DFT results

A Zn atom (bonded to 4 O at 1.90 to 2.20 Å) in amorphous InZnO_x (In/Zn = 1/3) (melt-quench model no. 1, without defects) was studied in LAK on r2SCAN geometries (remark: such values missed their lab check; a learned potential made the glass), where its quadrupole coupling C_Q of ⁶⁷Zn equals 25.7 MHz.
A Zn atom (bonded to 4 O; 3.10 Å from the defect) at interstitial H (charge +1; as a hydroxyl; nearest metals Ga at 2.5 Å, Zn at 2.7 Å, In at 2.9 Å, Ga at 3.0 Å and In at 3.0 Å) in amorphous InGaZnO4 of low density (5.24 g/cm³) was studied in LAK on r2SCAN geometries (remark: such values missed their lab check; a learned potential made the glass), where its quadrupole coupling C_Q of ⁶⁷Zn equals 26.9 MHz.
Within LAK on r2SCAN geometries, a Zn atom (bonded to 4 O; 3.34 Å from the defect) at an O vacancy (charge 0; the missing O was bonded to 2 In, 1 Ga and 1 Zn; nearest metals Zn at 1.8 Å, In at 1.8 Å, Ga at 2.3 Å, In at 2.6 Å and Zn at 3.3 Å) in amorphous In-Ga-Zn oxide (In:Ga:Zn = 1:3:6) (remark: such values missed their lab check; a learned potential made the glass; it may ionize in a larger cell) is found to have a quadrupole coupling C_Q of ⁶⁷Zn of 21.2 MHz.
Within HSE06 on r2SCAN geometries, a Zn atom (bonded to 5 O; 3.76 Å from the defect) at an O vacancy holding one H (charge +1; as H on metal; the missing O was bonded to 2 Ga and 1 Zn; nearest metals Zn at 1.9 Å, Ga at 1.9 Å, Ga at 1.9 Å, Ga at 3.2 Å and Ga at 3.4 Å) in amorphous In-Ga-Zn oxide (In:Ga:Zn = 1:1:4) (remark: such values missed their lab check; a learned potential made the glass) is found to have a quadrupole coupling C_Q of ⁶⁷Zn of 15.2 MHz.